DFT results

With DD-RSH-CAM, we obtain for the Mg(Y) defect in orthorhombic GaYS3 (Ama2) (remark: further charges may be stable) a (+1/-1) defect level above the top of the valence band of 0.93 eV and a (+1/-1) defect level below the bottom of the conduction band of 2.63 eV.
Calculations on the H(i) defect in tetragonal Mg4TeSe2S (P-4m2) with HSE yield a (+1/-1) defect level above the top of the valence band of 1.23 eV and a (+1/-1) defect level below the bottom of the conduction band of 1.63 eV.
With HSE, we obtain for a nearest-neighbor N(C)–Sn(C) pair in cubic diamond (C) a (+1/0) defect level above the top of the valence band of 3.50 eV, a (+1/0) defect level below the bottom of the conduction band of 1.81 eV, a (0/-1) defect level above the top of the valence band of 3.82 eV and a (0/-1) defect level below the bottom of the conduction band of 1.48 eV.
Calculations on Sm on Zn's site in Zn2Sn2As3P (C2) with HSE (remark: 4f levels left out) yield a (+1/0) defect level above the top of the valence band of 0.97 eV and a (+1/0) defect level below the bottom of the conduction band of 0.00 eV.
Calculations on the Ca(Na) defect in β-NaBH4 (P42/nmc) with r2SCAN with HSE06 band edges yield a (+1/0) defect level above the top of the valence band of 6.44 eV, a (+1/0) defect level below the bottom of the conduction band of 1.18 eV, a (0/-1) defect level above the top of the valence band of 7.18 eV and a (0/-1) defect level below the bottom of the conduction band of 0.43 eV.
Calculations on S vacancy in Ag2CdZn3Ga2S8 (P1) (site 1a at 0.39 0.01 0.01) with HSE (remark: further charges may be stable) yield a (+2/0) defect level above the top of the valence band of 1.21 eV and a (+2/0) defect level below the bottom of the conduction band of 1.46 eV.
With HSE, we obtain for Cr on Si's site in alpha-Si3N4 (P31c) (site 6c at 0.08 0.51 0) a (+1/0) defect level above the top of the valence band of 0.37 eV, a (+1/0) defect level below the bottom of the conduction band of 5.77 eV, a (0/-1) defect level above the top of the valence band of 2.95 eV, a (0/-1) defect level below the bottom of the conduction band of 3.19 eV, a (-1/-2) defect level above the top of the valence band of 4.57 eV and a (-1/-2) defect level below the bottom of the conduction band of 1.57 eV.
Calculations on the Zn(Sn) defect in ordered inverse spinel SnZn2O4 (P4122) with r2SCAN with HSE06 band edges (remark: further charges may be stable) yield a (-1/-2) defect level above the top of the valence band of 1.95 eV and a (-1/-2) defect level below the bottom of the conduction band of 1.31 eV.
Calculations on N on O's site in SrAl2GeO6 (C2/c) (site 8f at 0.14 0.21 0.7) with r2SCAN with HSE06 band edges yield a (+1/0) defect level above the top of the valence band of 1.16 eV, a (+1/0) defect level below the bottom of the conduction band of 4.46 eV, a (0/-1) defect level above the top of the valence band of 2.76 eV and a (0/-1) defect level below the bottom of the conduction band of 2.86 eV.
With HSE, we obtain for the Re(Mo) defect in molybdenite (MoS2) (P63/mmc) (remark: the donor level of Re_Mo is probably too deep) a (+1/0) defect level above the top of the valence band of 1.01 eV and a (+1/0) defect level below the bottom of the conduction band of 0.43 eV.
Calculations on the Pr(Ca) defect in CNAS (NbAl3Ca3Si2O14) with HSE (remark: further charges may be stable; 4f levels left out) yield a (+1/0) defect level above the top of the valence band of 4.63 eV and a (+1/0) defect level below the bottom of the conduction band of 0.97 eV.
Calculations on the Sn(In) defect in cubic ordered In0.75Al0.25Sb (P-43m) with r2SCAN+rVV10 with HSE06 band edges yield a (+1/0) defect level above the top of the valence band of 0.83 eV and a (+1/0) defect level below the bottom of the conduction band of 0.00 eV.